First-principles data

| crystal | symmetry | method | remark | result |
|---|---|---|---|---|
| Zr6RuPt | I4/mmm | r²SCAN | - | resistivity times mean free path along worst axis 18.4 ×10⁻¹⁶ Ω m² |
| Y4GeBiTe2 | P2/m | r2SCAN+rVV10 | - | states at the Fermi level 0.26 per eV per atom |
| MnFeCo2 | P4/mmm | r²SCAN | - | resistivity times mean free path along worst axis 15.6 ×10⁻¹⁶ Ω m²; spin polarisation of current 89 % |
| Mo6AlSi | Pm-3 | r²SCAN | - | permittivity at 633 nm (ε1) 4.9; permittivity at 633 nm (ε2) 33 |
| HfZrAs2Te2 | Imm2 | r²SCAN | - | colour CIELAB (L*) 69; colour CIELAB (a*) 2; colour CIELAB (b*) -1; colour CIELAB (C*) 3 |
| MnV3(PO4)6 | P1 | r2SCAN+U | - | net moment 0.12 μB/atom |
| TiTeSe | P2/m | r2SCAN+rVV10 | - | electrons per atom (filled shells, Se 4p) 4.5; band centre from the Fermi level (filled shells, Se 4p) -3.19 eV |
| SrCuAl3 | I4mm | r²SCAN | - | resistivity times mean free path along worst axis 14.5 ×10⁻¹⁶ Ω m² |
| Cs3SmP2S8 | P2_1/c | r2SCAN+rVV10 | 4f levels left out | energy above hull 0.0 meV/atom; density 3.63 g/cm³ |
| Hg3AsSe4Br | P63mc | r2SCAN+rVV10 | - | electrons per atom (filled shells, Hg 5d) 9.9; band centre from the valence band top (filled shells, Hg 5d) -6.28 eV; electrons per atom (filled shells, As 4s) 1.8; band centre from the valence band top (filled shells, As 4s) -10.25 eV; electrons per atom (filled shells, As 4p) 2.9; electrons per atom (filled shells, Se 4p) 4.6 |
| K5InMo4O16 | C2/c | r2SCAN shifted to the HSE06 gap | - | refractive index at long wavelengths 1.85; electronic permittivity 3.43; refractive index at 589 nm 1.89; birefringence at long wavelengths 0.047; birefringence at 589 nm 0.051; Abbe number 32 |
| Mn2TaGa | P4/mmm | r²SCAN | - | states at the Fermi level per eV per atom of its element (Mn 3d) 0.77; states at the Fermi level per eV per atom of its element (Ta 5d) 0.35; states at the Fermi level per eV per atom of its element (Ga 4s) 0.026; states at the Fermi level per eV per atom of its element (Ga 4p) 0.27 |